We ran r2SCAN + one-dimensional multiphonon theory with HSE06 coupling on interstitial H in 4H-SiC [P63mc] (net spin 1 μB at charge 0 and 0 μB at charge -1, in a metastable form at charge -1) (remark: one charge is never the lowest (negative U); from an extrapolated curve; other routes probably dominate; such values missed their lab check badly, and real capture can be far faster) and found that its σp (direct multiphonon, 300 K, q = -1) is 3.1e-18 cm².
When a vacancy on the O sublattice in monoclinic HfO2 (on the O site with 4 Hf neighbours at a mean 2.20 Å, net spin 1 μB at charge -1 and 2 μB at charge -2) is calculated with r2SCAN + one-dimensional multiphonon theory with HSE06 coupling (remark: the spin is unsure; one charge would lose its carrier to a band; from an extrapolated curve; such values missed their lab check badly, and real capture can be far faster), the electron-capture cross section of the -1 charge state at room temperature, direct multiphonon process is 3.3e-20 cm².
When Mn at an interstitial site in diamond cubic Si (net spin 4 μB at charge +1 and 3 μB at charge 0) is calculated with r2SCAN + one-dimensional multiphonon theory with HSE06 coupling (remark: from an extrapolated curve; near or past the s-wave limit, so it only shows fast capture; such values missed their lab check badly, and real capture can be far faster), the electron-capture cross section of the +1 charge state at room temperature, direct multiphonon process is 3.9e-15 cm².
When Bi on Si's site in β-Si3N4 [P63/m] (net spin 0 μB at charge -1 and 1 μB at charge -2) is calculated with HISS + one-dimensional multiphonon theory with HSE06 coupling (remark: it has rearranged away from the named sites; other routes probably dominate; such values missed their lab check badly, and real capture can be far faster), the electron-capture cross section of the -1 charge state at room temperature, direct multiphonon process is 1.9e-20 cm².